Task: estimate the r2SCAN meta-GGA result for single Si atom adsorbed on the fcc Cu(110) surface in each periodic cell (108 Å² surface supercell).
Answer: mean Cu-Si bond length at the interface with the substrate, added-atom bonds only 2.36 angstrom